{"formula": "MgYPdCu", "sg": "F-43m", "xc": "LDA+SOC", "computed band gap [eV]": 0.00}